We ran DFT-PBEsol on Al3As2Sb [Imm2] (+0.8% uniaxial deformation along [100]) (remark: without LO-TO splitting) and found that its highest phonon wavenumber at q = 0 (without LO–TO splitting) is 349 cm^-1.